interstitial zinc near the interface between amorphous SiO₂ and amorphous InGaZnO₄ in model 2, site in a-SiO₂ at 0.7 Å from interface no. 1, coordinated by 4 O in the +2 state and by 4 O in the 0 state by HSE (remark: one site in one model; a metastable level; includes a wider rearrangement of the stack; this method missed its lab check; includes rebonding) => vertical transition level relative to the a-InGaZnO₄ valence band maximum, q = 0 → +1 0.67 eV, lattice relaxation energy following the vertical 0 → +1 transition 1.33 eV, mass-weighted displacement ΔQ between charge states +1 and 0 12.9 amu^½ Å